According to PBEsol on rescaled r2SCAN geometries, cleavage through a sheet of Ti on Mo sites in the (100) plane of Mo in Im-3m (2.52 Ti per nm² or 1 per 4 primitive cells of the plane, neutral cell, cut between atomic planes 1.58 Å apart) (remark: not checked against measurements; may be of another magnetic state) has a relaxed work of separation (both faces together) of 7.03 J/m².